Computed values

1. reaction Al(CH3)2(Cp)* → Al(CH3)2* + (Cp)* on Al-terminated γ-TiAl(110): RPBE//rev-vdW-DF2 (remark: only an estimate, as no saddle converged; further bonds break past the saddle) E_TS − E(gas-phase reactant) 0.50 eV
2. reaction Ru(PhEt)(chd)* → Ru(cyclo[CH2CHCHCHCHCH])(PhEt)* + H* on Ru(0001) precovered with 3.8 NH per nm², 1.59 nm² cell, PhEt: ethylbenzene, chd: 1,3-cyclohexadiene: rev-vdW-DF2 (remark: this method missed its lab check on clean surfaces' barriers; any barrier to entering the layer is left out) E_TS − E(gas-phase reactant) -0.23 eV
3. splitting of surface-bound SiH4 into surface-bound SiH3 and one hydrogen adatom on the Si termination of C54-TiSi2(111) precovered with CH3CH(CH3)O at an areal density of 4.4 nm⁻², supercell area of 1.36 nm²: optB88-vdW//rev-vdW-DF2 (remark: the same calculation in rev-vdW-DF2 missed its lab check on clean surfaces' barriers; the layer has a lower arrangement that the search missed; the surface itself rearranges; counts from the reactant's rearranged layer; the top may be too high, as its layer is in a higher form than the reactant's; the search may have missed a lower arrangement of the layer) E_TS − E(gas-phase reactant) 0.67 eV
4. surface reaction *HCl → *Cl + *H on the Rh(111) surface already carrying 4.0 chlorine atoms per nm², supercell area of 1.01 nm²: rev-vdW-DF2 (remark: this method missed its lab check on clean surfaces' barriers; any barrier to entering the layer is left out; the saddle is mainly another motion than the bond's breaking) E_TS − E(gas-phase reactant) -0.29 eV
5. the reaction AlH2(Cp)* → AlH(Cp)* + H* on Al/Ir-terminated IrAl(110): RPBE//rev-vdW-DF2 (remark: the saddle has no imaginary mode on a rigid slab) E_TS − E(gas-phase reactant) -2.32 eV
6. reaction Ir(MeCp)(chd)* → Ir(cyclo[C(CH2)CHCHCHCH])(chd)* + H* on Ir(111) precovered with 3.7 NH per nm², 1.61 nm² cell, chd: 1,3-cyclohexadiene: r²SCAN+rVV10//rev-vdW-DF2 (remark: the same calculation in rev-vdW-DF2 missed its lab check on clean surfaces' barriers; the search may have missed a lower arrangement of the layer; any barrier to entering the layer is left out) E_TS − E(gas-phase reactant) -0.14 eV
7. reaction SiH2I2* → SiHI2* + H* on Si-terminated CoSi2(111) precovered with 4.0 (Cp) per nm², supercell area of 1.49 nm²: RPBE//rev-vdW-DF2 E_TS − E(gas-phase reactant) 2.02 eV
8. the reaction Al(C2H5)2(acac)* → Al(C2H5)(acac)* + C2H5* on Al/Ni-terminated NiAl(110), acac: acetylacetonate: RPBE//rev-vdW-DF2 E_TS − E(gas-phase reactant) 2.35 eV
9. C2H4(ads) → CH2CH(ads) + H(ads) on Mo(110) at an O precoverage of 8.0 nm⁻², supercell area of 1.12 nm²: RPBE//rev-vdW-DF2 (remark: the layer rearranges into a higher form than its reference, and a lower one may exist; any barrier to entering the layer is left out) E_TS − E(gas-phase reactant) 0.47 eV
10. reaction Al(CH3)3* → Al(CH3)2* + CH3* on Al-terminated θ-CuAl2(001) precovered with 1.6 dmap per nm², 1.83 nm² cell, dmap: 1-dimethylamino-2-propoxide: RPBE//rev-vdW-DF2 (remark: the layer rearranges into a higher form than its reference, and a lower one may exist; the top lies below the separated reactants or products) E_TS − E(gas-phase reactant) 0.23 eV
11. H loss from H2O* to give OH* and H* on the Si-terminated (112) facet of tetragonal-phase MoSi2 already carrying 14.5 O adatoms per nm², supercell area of 1.24 nm²: r²SCAN+rVV10//rev-vdW-DF2 (remark: the same calculation in rev-vdW-DF2 missed its lab check on clean surfaces' barriers; the layer has a lower arrangement that the search missed; the barrier may be too high, as the path starts above the reactants' lowest state; the surface itself rearranges; the layer rearranges into a higher form than its reference, and a lower one may exist; may include a further rebuilding of the surface; any barrier to entering the layer is left out) E_TS − E(gas-phase reactant) -0.01 eV
12. reaction SiH2I2* → SiH2I* + I* on Si-terminated PtSi(011) (axes b < a < c) precovered with 6.3 Cl per nm², supercell area of 1.58 nm²: r²SCAN+rVV10//rev-vdW-DF2 (remark: the same calculation in rev-vdW-DF2 missed its lab check on clean surfaces' barriers; the barrier may be too high, as the path starts above the reactants' lowest state; the layer rearranges into a higher form than its reference, and a lower one may exist) E_TS − E(gas-phase reactant) 1.13 eV